| crystal | space group | system | theory | remark | result |
|---|---|---|---|---|---|
| Ti3CN2 | Immm | neutral N vacancy, N-rich | DFT (r2SCAN) | - | defect formation energy 2.94 eV |
| La4Nd4O7S4 | #8 | - | hybrid DFT (HSE06) | 4f levels left out | theoretical band gap 0.95 eV |
| CsCl-type LaZn | Pm-3m | - | DFT (r2SCAN) | - | density 6.42 g/cm³; energy above competing phases -8 meV/atom; cohesive energy 3.03 eV/atom; states at Fermi level 0.98 per eV per atom |
| LiNbF6 | R-3 | - | r2SCAN+rVV10 | - | bulk modulus 21 GPa |